At the PBEsol level, BaNiCuSi (P-6m2) shows an elastic stiffness c33 of 112.7 GPa, an elastic stiffness c44 of 12.45 GPa, an isotropic Poisson ratio (VRH) of 0.324, a polycrystalline longitudinal sound velocity of 4.319 km/s, an isotropic aggregate VS of 2.204 km/s and an elastic-constant Debye temperature TD of 271.4 K.
According to PBEsol, Mg3Sn3S4Se2 (P3m1) has an elastic stiffness c33 of 111.3 GPa, an elastic stiffness c44 of 43.36 GPa, an isotropic Poisson ratio (VRH) of 0.293, a polycrystalline longitudinal sound velocity of 4.720 km/s, an isotropic aggregate VS of 2.556 km/s and an elastic-constant Debye temperature TD of 305.8 K.
According to PBEsol, Cu4TiTe4 (I-42m) has an elastic stiffness c33 of 99.92 GPa, an elastic stiffness c44 of 33.45 GPa, an isotropic Poisson ratio (VRH) of 0.302, a polycrystalline longitudinal sound velocity of 3.960 km/s, an isotropic aggregate VS of 2.108 km/s and an elastic-constant Debye temperature TD of 246.8 K.
At the PBEsol level, HfNb3V2N6 (P3m1) shows an elastic stiffness c33 of 656.5 GPa, an elastic stiffness c44 of 165.4 GPa, an isotropic Poisson ratio (VRH) of 0.256, a polycrystalline longitudinal sound velocity of 8.015 km/s, an isotropic aggregate VS of 4.590 km/s and an elastic-constant Debye temperature TD of 706.4 K.